formula & symmetry & case & method & remark & result \\
\hline
α-Al2O3 & R-3c & Mg on Al's site next to a vacancy of Al, charge -1, spin 1/2, about C1 symmetry, nucleus: O with 3 Al at 1.82 to 1.94 Å and 1 Mg at 1.94 Å, 2.69 Å from the atom with the most spin & DFT-HSE06 & the ground state is unsure & smallest-magnitude principal value of the ¹⁷O hyperfine tensor 0.16 MHz; principal component of A(¹⁷O) with the second-largest magnitude 0.21 MHz; oxygen-17 hyperfine interaction tensor eigenvalue farthest from zero -9.47 MHz; core spin-polarisation contribution to A_iso(¹⁷O) 2.34 MHz \\
single-silanol-terminated (101) surface of α-cristobalite SiO2 with a hydroxyl density of 4.9 nm⁻² & - & etch step (*CH2)SiF2(CH3) + HF(g) → *CH3 + SiF3(CH3)(g) (HF breaking the last Si-C back bond), A_cell = 1.63 nm² & transition-state theory on HSE06-D3(BJ)//r2SCAN+rVV10 & r2SCAN+rVV10 missed its lab check on barriers & log₁₀[r(1 Torr, 25 °C)/s⁻¹] for reaction from the gas phase (r per free site) -19.8; log₁₀[r(1 Torr, 250 °C)/s⁻¹] for reaction from the gas phase (r per free site) -10.1; log₁₀[r(1 Torr, 600 °C)/s⁻¹] for reaction from the gas phase (r per free site) -4.9; log10(k/s⁻¹) for barrier crossing from the adsorbed state at 25 °C -19.3; log10(k/s⁻¹) for barrier crossing from the adsorbed state at 250 °C -5.7; log10(k/s⁻¹) for barrier crossing from the adsorbed state at 600 °C 1.6 \\
thermal ALD of NiSi on Ni/Si-terminated NiSi(111) from NiCp(NO), then SiH3CH3 & - & doses: 10 Pa for 2 s then 100 Pa for 10 s, with 5 s purges & a mean-field microkinetic model on RPBE//rev-vdW-DF2 (worse than guessing on published processes) & this model missed its lab check; the model has no sink for the precursor's carbon, so any that stays limits growth; saturation is unsure, as dense layers rebuild the surface; no growth of NiSi, with solid SiO2 favoured; that may be false, as this functional puts deposition too far uphill; not yet steady & net Ni gain per ALD cycle at a substrate temperature of 400 °C 0.00 atoms/nm²; net Si gain per ALD cycle at a substrate temperature of 400 °C 0.053 atoms/nm² \\
c-silicon & - & C–vacancy pair, net magnetization 1 μB (q = +1), 0 μB (q = 0) & DD-r2SCAN + one-dimensional multiphonon theory with HSE06 coupling & the spin is unsure; may be a broken-symmetry spin state; such values missed their lab check badly, and real capture can be far faster & hole-capture cross section of the 0 charge state at 300 K, direct multiphonon process 4e-14 cm² \\
interstitial H near the interface of Si3N4 on Si(001) & - & 4.3 Å into the amorphous Si3N4 from interface 2, bonded to 1 N at charge +1, bonded to 1 Si at charge -1 & DFT-r2SCAN & one site in one model; the same calculation in HSE06 missed its lab check & ε(+1/-1) − E_VBM, Si 0.70 eV \\
AlMe3 adsorbed on a free monolayer of WSe2 & - & coverage 0.66 per nm², intact & r2SCAN+rVV10 & - & deformation energy of the surface 0.00 eV; adsorbate deformation energy 0.08 eV; E_int between the deformed adsorbate and surface -0.62 eV; nonlocal correlation contribution to the adsorption energy (dispersion) -0.34 eV \\
amorphous HfO2 surface bearing 6.7 OH groups per nm² & - & reaction O-H* + Hf(NEtMe)4 → O-Hf(NEtMe)3* + HNEtMe (Hf(NEtMe)4 = tetrakis(ethylmethylamido)hafnium) at a full inhibitor layer of (dimethylamino)trimethylsilane (bound by SiMe3(NMe2) + H* → SiC3H9* + C2H7N; 2.5 per nm²), less one molecule per cell,, 1.19 nm² supercell, gas pressure 10 Pa & transition-state theory on optB88-vdW//r2SCAN+rVV10 & not checked against measurements; one patch of a glass that a learned potential made; the top may be a constrained point on the way into the layer; with estimated vibrations & log10 of the backward rate constant (s⁻¹) at 250 °C 3.4; lg of the reactive collision probability at the surface at 250 °C -5.8 \\
first intermediate in the aqueous cleavage of the Si-N bond of Si(OSiH3)2(NH2)-NHSiH3 (a cluster model of silicon oxynitride) by HF2⁻ & - & 3 further explicit waters, etchant at 1 mol/L, associative path; at this point: adduct & B3LYP-D4/C-PCM & - & Si–N_LG distance (LG: leaving group) 1.729 Å; new Si–F bond length 1.742 Å; angle between the newly formed bond and the leaving-group bond 90 deg \\
superlattice of alternating rutile TiO2 and ZrO2 layers in the (110) orientation & - & period of 1 + 3 cation planes, relaxed to zero stress, space group Pm, axes a ≤ b referred to the ideal rutile cell & DFT-PBEsol & the same calculation in r2SCAN+rVV10 missed its lab check; the cell is polar, so this may be a frozen ferroelectric's response; undoped rutile TiO2 comes out much too soft & soft TO mode frequency for E ∥ a 166 1/cm; soft phonon frequency for polarization along b 166 1/cm; soft-mode frequency along the c axis 257 1/cm; a-axis soft-mode contribution normalized to the a-axis ionic dielectric constant 0.23; relative weight of the soft mode in the phonon part of the permittivity (E ∥ b) 0.23; soft-mode fraction of the ionic dielectric tensor component ε_ion,cc 0.11 \\
CaPtSb & Pnma & r2SCAN structure, axes b < a < c & r2SCAN with spin–orbit coupling & - & resistivity–mean free path product for transport along a, constant-λ approximation 31.4 ×10⁻¹⁶ Ω m²; b-axis ρ₀λ figure of merit in the constant-mean-free-path approximation 12.7 ×10⁻¹⁶ Ω m²; ρ₀λ product along c (constant mean free path approximation) 27.1 ×10⁻¹⁶ Ω m²; resistivity times electron mean free path (same λ for all states, from the directional mean of the conductivity) 20.4 ×10⁻¹⁶ Ω m² \\
Si(001)–Si2N2O interface & - & Si atom (bonded to 1 H at 1.43 Å, 1 O at 1.67 Å and 2 N at 1.71 to 1.75 Å; 3.4 Å into the amorphous Si2N2O from the interface) in a stack & PBEsol ΔSCF on HSE06 geometries & atoms' shifts narrowly missed their lab check; one small model of the interface; the frozen core made Si's shifts 12% too large in test molecules; includes this model's interface dipole & Si 2p CLS vs. mean BE inside the Si 2.21 eV; initial-state contribution to the Si 2p core-level shift relative to the mean line inside the Si 0.65 eV; electronic relaxation contribution to the Si 2p BE shift from the average over interior atoms of the silicon layer 1.56 eV \\
bare Mo(110) slab & - & reaction nPrCOOH → C4H7O* + O* + H* (in which further bonds part too; nPrCOOH = butanoic acid), 1.12 nm² supercell, gas pressure 10 Pa & transition-state theory on r2SCAN+rVV10 & this method missed its lab check on sticking probabilities; other bonds change too & log10 of the backward rate constant (s⁻¹) at 250 °C -16.5 \\
ZrO2 in the polar orthorhombic Pca2_1 structure with Gd replacing 3.12% and Ga replacing 3.12% of the cations, charge-balanced by vacancies on 1.56% of the O sites & - & zero stress, single Zr30GdGaO63 SQS cell, homogeneous polarization switching with polar and spacer layers interchanged & DFT (LDA) & not checked against measurements & switching barrier E_b 27.6 meV per formula unit; ΔE between final and initial polarization states, E_final − E_initial, with dopants kept on their original sites 15.0 meV per formula unit; half of the polarisation reversal 2P_s along the c-axis 49.7 μC/cm2 \\
copper & No. 225 & self-supporting film (orientation (111), thickness 3.92 nm), 19-monolayer film, J ∥ [1-21], 300 K & RPBE on rescaled r2SCAN geometries & not checked against measurements & ballistic Landauer conductance per width 53.5 G₀/nm; Sharvin conductance per unit area 1.03 ×10¹⁵ S/m²; ballistic conductance per unit area relative to bulk 0.959; ratio of electrical conductivity to that of the bulk for a common constant relaxation time 0.936 \\
one CH4 molecule on free-standing monolayer h-BN with a triangular nine-atom hole (six B and three N) whose 9 rim atoms each carry one H & - & - & transition-state theory on HSE06-D3(BJ) on r2SCAN+rVV10 geometries & not checked against measurements; rough, by a factor of ten or more; no tunnelling & log10(k/s⁻¹) for crossing the permeation barrier, per pore, from the gas at 1 bar and 25 °C 4.4; log10(k/s⁻¹) for crossing the permeation barrier, per pore, from the gas at 1 bar and 400 °C 5.8 \\
reaction Ru(CH3NC(CH3)NCH2)(Me-amd)* → Ru(Me-amd)* + CH3NC(CH3)NCH2* on Al-terminated RuAl(100) & - & Me-amd: N,N'-dimethylacetamidinate & harmonic transition-state theory on RPBE//rev-vdW-DF2 & the barrier may be far too high, as the path may not begin at the reactant's lowest pose & log10(k_1/s⁻¹), forward step, T = 200 °C 4.1; log10(k_1/s⁻¹), forward step, T = 300 °C 5.8; log10(k_1/s⁻¹), forward step, T = 400 °C 7.0; log10 of the site-normalized backward rate constant in s⁻¹ at unit coverages, 300 °C 4.6 \\
IGZO & No. 10 & complex of an Al atom occupying a Ga lattice site and an interstitial F atom, cation-ordered cell, minimum-energy defect configuration for every charge state & DD-r2SCAN & the supercell may bias an open shell's anisotropy; not checked against measurements & formation energy sensitivity to equibiaxial tensile strain in the (001) plane for the defect with charge 0, ∂E_form/∂ε -207 meV/%; slope of defect formation energy vs. axial tensile strain, uniaxial stress in the [100] direction, q = 0 -53 meV/% \\
gas-phase reaction CHCCHCHCHO → CHCCHCHCO + H & - & - & r2SCAN-D4//PBE0-D3(BJ) & - & enthalpy change for the reaction at 298 K 317.2 kJ/mol \\
anatase TiO2:Dy,H (1 Dy replacing Ti, 1 interstitial H, 8-formula-unit cell) & - & relaxed to zero stress, lowest-energy configuration sampled, SG P1, axes as in ideal anatase, a ≤ b & DFT (LDA) & not checked against measurements; the cell is polar, so this may be a frozen ferroelectric's response; includes local shifts around the defects & P_ionic from formal oxidation states 5.8 μC/cm2 \\
clean (100) surface of TiN & - & TiI4 adsorbed, in-plane cell area 1.16 nm² & transition-state theory on r2SCAN+rVV10 & not checked against measurements & Arrhenius activation energy of molecular desorption at 250 °C 4.38 eV; log10 of the pre-exponential factor for molecular desorption in s⁻¹ at 250 °C 18.4; log10 of the rate coefficient for molecular desorption in s⁻¹ at 150 °C -33.8; log10 of the rate coefficient for molecular desorption in s⁻¹ at 250 °C -23.8; log10 of the rate coefficient for molecular desorption in s⁻¹ at 350 °C -17.0; log10 of the rate coefficient for molecular desorption in s⁻¹ at 450 °C -12.2 \\
gas-phase reaction Pb(NEtMe)4 → PbH(NEtMe)3 + MeN=CHMe & - & - & ωB97M-V//PBE0-D3(BJ) & not checked against measurements & ΔH(298 K) of reaction 51.7 kJ/mol; ΔG_r at 298 K and 1 bar -4 kJ/mol; ΔG_r at 500 K and 1 bar -44 kJ/mol; ΔG_r at 700 K and 1 bar -85 kJ/mol \\
bare Ru(0001) slab & - & isopropoxodimethylaluminium adsorbed on a full inhibitor layer of aniline (bound by aniline → C6H6N* + ½ H2; 1.9 per nm²), less one molecule per cell,, in-plane cell area 1.57 nm² & r2SCAN+rVV10 & not checked against measurements & adsorption energy for molecular (undissociated) adsorption, negative if favourable -2.49 eV \\
a single Cl adatom on Ir(111) & - & - & transition-state theory on PBEsol with r2SCAN+rVV10's prefactor & the same calculation in r2SCAN+rVV10 missed its lab check on barriers; only a scale, as the barrier is under 3 kT & single-path hopping rate in the most favorable direction at 400 °C 2.5e+11 s⁻¹ \\
the reaction CHCC* → CH* + C2* on Si-terminated NbSi2(10-12) & - & - & rev-vdW-DF2 & - & length of the breaking C-C bond at the TS 2.00 Å; ν‡ (magnitude of the imaginary frequency, fixed slab) 437 1/cm; net charge on the adsorbate at the saddle point (Bader partitioning) -3.18 e; zero-point vibrational energy correction to the forward reaction barrier -0.07 eV \\
dititanium nitride & No. 136 & interstitial O atom, O absorbed from O2 gas into its preferred site, coordinated to 6 Ti and 2 N & r2SCAN+rVV10 on rescaled r2SCAN geometries & not checked against measurements & heat of solution without zero-point correction -4.46 eV; ZPE-corrected solution energy (ZPE from r2SCAN) -4.44 eV \\
the aqueous reaction H2O2 + [B(OH)3(OOH)]⁻ → H2O + [B(OH)2(OOH)2]⁻ & - & undissociated molecules at 1 mol/L in pure water, no explicit solvent & ωB97M-V/C-PCM//B3LYP-D4 & checked against only a few measurements & change in Gibbs energy on reaction at 25 °C -12.3 kJ/mol \\
monoclinic gallium(III) oxide & - & Ni atom occupying a Ga lattice site, most favourable atomic arrangement for each defect charge & DD-r2SCAN & not checked against measurements & transition level ε(0/1+) measured from the VBM 1.40 eV; rate of change with pressure of E_T − E_V for the (+1/0) level 19 meV/GPa; pressure coefficient of the (+1/0) transition level relative to the conduction band, as depth below the CBM 26 meV/GPa \\
reaction of HF with SiHF2(GeH3) in water to give SiF3(GeH3) and H2 & - & 1 M undissociated species in pure water, implicit solvent only & r2SCAN-D4/SMD//B3LYP-D4 & checked against only a few measurements; the continuum hydrates HF too weakly & change in Gibbs energy on reaction at 25 °C -128.9 kJ/mol \\
SiHClBr⁻ formation by electron attachment to gas-phase SiHClBrI with loss of a neutral iodine atom & - & - & PBE0-D3(BJ)//ωB97X-D3(BJ) & not checked against measurements & 0 K thermochemical limit for the reaction 0.73 eV \\
neutral Mn atom interacting with a neutral Hf atom in vacuum & - & unrestricted formalism, lowest electronic state obtained & scalar-relativistic ωB97M-V & unlike r2SCAN's & net number of unpaired electrons at 0.3 Å 1; net number of unpaired electrons at 0.4 Å 1 \\
tungsten disilicide & No. 139 & Li in solid solution, Δμ_i ≤ 0 and vacancy E_f ≥ 0 as the only bounds on the rich limits, no limits from other compounds & RPBE on r2SCAN geometries & not checked against measurements; may not be converged with the cell's size; this route is in doubt & equilibrium interstitial diffusion activation energy Q in the W-rich limit, measured from its lowest-energy site 5.48 eV; equilibrium interstitial diffusion activation energy Q in the Si-rich limit, measured from its lowest-energy site 5.03 eV \\
gas-phase reaction Ge(dmap)2 → Ge(dmap) + dmap & - & dmap: 1-dimethylamino-2-propoxo & a collision-limit estimate on CCSD(T)//PBE0-D3(BJ) & not checked against measurements & log10(k∞,max/s⁻¹) at 200 °C -23.9; log10(k∞,max/s⁻¹) at 300 °C -16.0; log10(k∞,max/s⁻¹) at 400 °C -10.4 \\